DFT results

[DFT-LDA] CrNb4N5 [R-3m]: net magnetic moment μ = 0.15 μB per atom